a-InGaZnO4 (cooling rate 3 K/ps), O atom (bonded to 2 In and 1 Ga; to 1 In and 1 Ga without the defect; 2.91 Å from the defect) at an O vacancy holding two H (charge +2; as one H on metal and a hydroxyl; the missing O was bonded to 2 In, 1 Ga and 1 Zn; nearest metals Ga at 1.9 Å, Zn at 2.1 Å, In at 2.3 Å, In at 2.5 Å and Zn at 3.3 Å) by r²SCAN (remark: not checked against measurements; a learned potential made the glass; without the cell's charged background, about 0.2 eV higher per unit of positive charge; with the core hole its sign may differ) -> initial-state ΔBE(O 1s) vs. the O mean in the defect-free film 0.12 eV, O 1s binding energy shift without final-state effects, relative to the same atom in the absence of the defect 0.77 eV